DFT results

| crystal | space group | case | theory | remark | result |
|---|---|---|---|---|---|
| Cr3Ni | Pm-3n | Pt substituting for Ni, 1 in 8 | r²SCAN | - | ΔE_sub -0.40 eV |
| CaRuP | P4/nmm | - | r²SCAN | - | DOS within ~0.2 eV of EF 0.629 states/eV per atom |
| Gd2BiO2 | I4/mmm | (100) surface, 7.7 Å film | HSE06 | doubtful: it includes the strain energy of another functional's geometry | surface energy σ 0.97 J m⁻² |
| Ti4GaC2S | P-6m2 | (11-20) surface, 7.8 Å film | PBEsol | - | calculated band gap Eg 0.00 eV |
| WV2Si2(1 0 0) slab | P4/mbm | film thickness 9.7 Å | HSE06 | - | calculated band gap Eg 0.00 eV |
| AlGa6N7 | R3m | - | MACE-MPA-0 (machine-learned potential) | - | arithmetic mean of the Voigt and Reuss shear moduli 98.30 GPa; modulus of elasticity (Hill average) 243.7 GPa; C11 322.4 GPa; C12 88.68 GPa; C13 55.95 GPa; C33 357.9 GPa |
| RhNiKCl6 | P312 | neutral Rh self-interstitial, 27 atoms per supercell | r²SCAN | doubtful | maximum host-atom displacement 2.195 Å |
| AlRu4Ta3(11-20) slab | R-3m | film thickness 8.7 Å | HSE06 | - | electron work function 4.77 eV |
| Mo4S3Se2Te3 | Pm | neutral vacant Mo site (next to 4 S and 2 Te), 24 atoms per supercell | LDA | - | calculated ε(lowest unoccupied) − ε(highest occupied) 0.024 eV |
| ZrCu2S3(0 0 1) slab | C2/m | film thickness 12.8 Å | r²SCAN+rVV10 | - | E_vac − E_CBM 4.19 eV |
| Mo2WO6(0 0 1) slab | P42/mnm | film thickness 16.2 Å | TASK | - | electron work function 3.27 eV |
| RhPbBaGe2 | Fmm2 | - | HSE06 | - | calculated band gap Eg 0.00 eV |
| VTaO5 | P4/nmm | neutral vanadium-on-Ta antisite, 28-site supercell, all Δμ = 0 relative to the elemental phases | PBEsol | doubtful | E_f 2.56 eV |
| La3RhAl3Sn2 | P31m | - | r²SCAN | - | DOS within ~0.4 eV of EF 0.433 states/eV per atom |
| SrPtZn | Pnma | - | r²SCAN+SOC | - | cell volume per atom 21.7 Å³/atom |
| Pd6PtCr | P4/mmm | Au atom occupying a Pt lattice site, substitution level 1/4 | rev-vdW-DF2 | - | DOS within ~0.4 eV of EF 1.386 states/eV per atom; spin polarization near the Fermi level 30.76 %; max. atomic spin moment ms 2.823 μB |